Simulation summary

| crystal | symmetry | method | result |
|---|---|---|---|
| Hg4TeS3 | Pmn21 | r2SCAN+rVV10 | mean Bader charge (Hg) 0.49 e; mean Bader charge (Te) -0.17 e; mean Bader charge (S) -0.60 e |
| RhNi2MgN | P4/mmm | r2SCAN meta-GGA | mean Bader charge (Mg) 1.60 e; mean Bader charge (Ni) 0.07 e; mean Bader charge (Rh) -0.55 e; mean Bader charge (N) -1.19 e |
| ZnMoTeO6 | P21212 | r2SCAN+rVV10 | mean Bader charge (Zn) 1.42 e; mean Bader charge (Mo) 2.72 e; mean Bader charge (Te) 2.48 e; mean Bader charge (O) -1.10 e |
| C12H26O2 | P21/c | r2SCAN+rVV10 | mean Bader charge (C) 0.11 e; mean Bader charge (H) 0.04 e; mean Bader charge (O) -1.20 e |
| Sr2FeC2N2 | Ibam | r2SCAN meta-GGA | mean Bader charge (Sr) 1.48 e; mean Bader charge (Fe) 0.55 e; mean Bader charge (C) -0.07 e; mean Bader charge (N) -1.69 e |
| Y4MgRu2Ag | R-3m | r2SCAN meta-GGA | mean Bader charge (Y) 1.44 e; mean Bader charge (Mg) 1.04 e; mean Bader charge (Ru) -2.76 e; mean Bader charge (Ag) -1.30 e |
| Y4GeSb2Se | P2/m | r2SCAN+rVV10 | mean Bader charge (Y) 1.74 e; mean Bader charge (Ge) -2.02 e; mean Bader charge (Sb) -1.72 e; mean Bader charge (Se) -1.49 e |
| Cs2SeBr6 | Fm-3m | r2SCAN+rVV10 | mean Bader charge (Cs) 0.85 e; mean Bader charge (Se) 0.87 e; mean Bader charge (Br) -0.43 e |
| RbTlMoBr6 | P-31c | r2SCAN+U+rVV10 | mean Bader charge (Rb) 0.86 e; mean Bader charge (Tl) 0.88 e; mean Bader charge (Mo) 1.58 e; mean Bader charge (Br) -0.55 e |
| GaSeS | P1 | r2SCAN+rVV10 | mean Bader charge (Ga) 1.20 e; mean Bader charge (Se) -0.32 e; mean Bader charge (S) -0.87 e |
| Li3Al3P3O14H2F | P1 | r2SCAN meta-GGA | mean Bader charge (Li) 0.91 e; mean Bader charge (Al) 2.62 e; mean Bader charge (H) 0.61 e; mean Bader charge (P) 3.90 e; mean Bader charge (O) -1.62 e; mean Bader charge (F) -0.91 e |
| C13H10N2O2 | P-1 | r2SCAN+rVV10 | mean Bader charge (C) 0.28 e; mean Bader charge (H) 0.15 e; mean Bader charge (O) -1.24 e; mean Bader charge (N) -1.29 e |
| CaScNi2As2 | P63/mmc | r2SCAN meta-GGA | mean Bader charge (Ca) 1.41 e; mean Bader charge (Sc) 1.56 e; mean Bader charge (Ni) -0.37 e; mean Bader charge (As) -1.12 e |
| Ga5Fe2Zr4 | P2/m | r2SCAN meta-GGA | mean Bader charge (Zr) 1.33 e; mean Bader charge (Fe) -0.95 e; mean Bader charge (Ga) -0.68 e |
| W3Sc2Ba6O18 | R-3m | r2SCAN meta-GGA | mean Bader charge (Ba) 1.61 e; mean Bader charge (Sc) 2.09 e; mean Bader charge (W) 3.09 e; mean Bader charge (O) -1.28 e |
| Ca2Zn4GaSi3 | P-4m2 | r2SCAN meta-GGA | mean Bader charge (Ca) 1.40 e; mean Bader charge (Zn) -0.07 e; mean Bader charge (Ga) -0.18 e; mean Bader charge (Si) -0.77 e |
| IrKF5 | C2/c | r2SCAN meta-GGA | mean Bader charge (K) 0.92 e; mean Bader charge (Ir) 2.17 e; mean Bader charge (F) -0.62 e |
| Sn2Sc | Cmmm | r2SCAN meta-GGA | mean Bader charge (Sc) 1.44 e; mean Bader charge (Sn) -0.72 e |
| InCuNb2 | P4/mmm | r2SCAN meta-GGA | mean Bader charge (Nb) 0.49 e; mean Bader charge (Cu) -0.61 e; mean Bader charge (In) -0.36 e |
| IrV2Nb | P42/mmc | r2SCAN meta-GGA | mean Bader charge (Nb) 0.80 e; mean Bader charge (V) 0.78 e; mean Bader charge (Ir) -2.35 e |
| Y8P3OSe4 | R-3m | r2SCAN meta-GGA | mean Bader charge (Y) 1.76 e; mean Bader charge (P) -2.13 e; mean Bader charge (O) -1.59 e; mean Bader charge (Se) -1.51 e |
| AuIr3La6 | P21/m | r2SCAN meta-GGA | mean Bader charge (La) 1.29 e; mean Bader charge (Ir) -2.06 e; mean Bader charge (Au) -1.57 e |
| Sr3Pt2Ga4 | C2/m | r2SCAN meta-GGA | mean Bader charge (Sr) 1.40 e; mean Bader charge (Pt) -1.49 e; mean Bader charge (Ga) -0.31 e |
| Sn2Co2Y | P21/m | r2SCAN meta-GGA | mean Bader charge (Y) 1.72 e; mean Bader charge (Co) -0.56 e; mean Bader charge (Sn) -0.30 e |
| SnZnPt6 | P4/mmm | r2SCAN meta-GGA | mean Bader charge (Pt) -0.34 e; mean Bader charge (Zn) 0.80 e; mean Bader charge (Sn) 1.24 e |
| PdRh4Ru | P4/mmm | r2SCAN meta-GGA | mean Bader charge (Ru) 0.17 e; mean Bader charge (Rh) -0.03 e; mean Bader charge (Pd) -0.06 e |
| SnInSe2 | I4mm | r2SCAN+rVV10 | mean Bader charge (In) 0.83 e; mean Bader charge (Sn) 0.88 e; mean Bader charge (Se) -0.85 e |
| BaCoCm2S5 | I4/mcm | r2SCAN meta-GGA | mean Bader charge (Ba) 1.53 e; mean Bader charge (Co) 0.88 e; mean Bader charge (Cm) 1.84 e; mean Bader charge (S) -1.22 e |
| MgCdZn2S4 | I-42m | r2SCAN meta-GGA | mean Bader charge (Mg) 1.67 e; mean Bader charge (Cd) 0.92 e; mean Bader charge (Zn) 0.97 e; mean Bader charge (S) -1.13 e |
| C22H36N2O8S2 | P-1 | r2SCAN+rVV10 | mean Bader charge (C) 0.08 e; mean Bader charge (H) 0.12 e; mean Bader charge (O) -1.34 e; mean Bader charge (N) -1.17 e; mean Bader charge (S) 3.38 e |
| Ti3PtN | Imma | r2SCAN meta-GGA | mean Bader charge (Ti) 1.53 e; mean Bader charge (Pt) -2.63 e; mean Bader charge (N) -1.96 e |
| Li6Y(BO3)3 | P21/c | r2SCAN meta-GGA | mean Bader charge (Li) 0.90 e; mean Bader charge (Y) 2.29 e; mean Bader charge (B) 2.40 e; mean Bader charge (O) -1.65 e |